DFT results

With r²SCAN+rVV10 on rescaled rev-vdW-DF2 geometries, we obtain for substitutional Al at a top-layer Si site of Co/Si-terminated CoSi(100) (remark: the same calculation in rev-vdW-DF2 missed its lab check on pure metals; the slab may have a lower magnetic state) a seg. energy (ref. like site at depth 4.4 Å, negative favors this site) of 0.17 eV. Calculations on B in place of one Ti atom 0.6 Å below the Si/Ti-terminated C54-TiSi2(131) surface (axes a < b < c, B relaxes off the site) with BEEF-vdW on rescaled rev-vdW-DF2 geometries (remark: the same calculation in rev-vdW-DF2 missed its lab check on pure metals; metastable, as a structure with a displaced host atom lies over 1 eV lower; reference state: metastable, as the impurity lies lower away from the site) yield a seg. energy (ref. like site at depth 4.6 Å, negative favors this site) of -1.03 eV. Calculations on substitutional O on the Te site at the (111) intrinsic stacking fault in CdTe in F-43m, cubic (charge state 0) with r²SCAN (remark: not checked against measurements) yield a segregation energy at the site closest to the fault plane (negative = bound) of -0.001 eV, a segregation energy at the lowest-energy site near the fault (negative = bound) of -0.006 eV and a Δγ per 1% of sites (dilute random solution estimate) of -0.3 mJ/m². Calculations on Cr substituting for Ni at the (110) antiphase boundary in AlNi in Pm-3m, cubic (shift vector 1/2[1-11], laterally offset from the ideal fault structure) with r²SCAN (remark: not checked against measurements) yield a segregation energy at the site closest to the fault plane (negative = bound) of -0.136 eV. Calculations on Cu substituting for Al at the (112) antiphase boundary in AlRu in Pm-3m, cubic (shift vector 1/2[11-1], laterally offset from the ideal fault structure) with r²SCAN (remark: not checked against measurements) yield a segregation energy at the site closest to the fault plane (negative = bound) of -0.808 eV. Calculations on Al replacing one Si atom at a depth of 3.1 Å in Ni-terminated δ-Ni₂Si(100) (axis convention b < a < c) with BEEF-vdW on rescaled rev-vdW-DF2 geometries (remark: the same calculation in rev-vdW-DF2 missed its lab check on pure metals) yield a seg. energy (ref. like site at depth 3.5 Å, negative favors this site) of 0.07 eV. Calculations on a single copper atom substituted into the molybdenum lattice 0.7 Å beneath the (111) face with BEEF-vdW on rescaled rev-vdW-DF2 geometries (remark: the same calculation in rev-vdW-DF2 missed its lab check on pure metals; reference state: run without spin, though it may be magnetic) yield a seg. energy (ref. like site at depth 5.2 Å, negative favors this site) of -1.04 eV. Calculations on Zr on Ga's site at the I2 stacking fault on (0001) in GaN in P63mc (charge +1) with PBEsol on r²SCAN geometries (remark: not checked against measurements) yield a dopant segregation energy at the site closest to the fault plane, taken from the side of the polar fault with the lower dopant energy, negative values meaning segregation is favored of 0.229 eV and a dopant segregation energy at the most favorable site near the fault, taken from the side of the polar fault with the lower dopant energy, negative values meaning segregation is favored of 0.013 eV.